First-principles data

RPBE gives LaLuAl2O6 (space group P4/mmm) (remark: doubtful) a m_h* (harmonic average over directions) of 0.899 m_e. DFT (LDA) gives MnFeNi6 (space group P4/mmm) (+1.6% biaxial strain in the (001) plane, other dimensions held) a magnetic moment of 1.11 μ_B/atom. HSE06@PBE gives InGaAl2Sb4 (space group Pmm2, #25) (under 1 GPa pressure) a computed VBM–CBM gap of 1.12 eV. PET-OMat-S (machine-learned potential) gives CrMoN3F3 (space group Cm, #8) a mean atomic volume of 15.2 A^3/atom.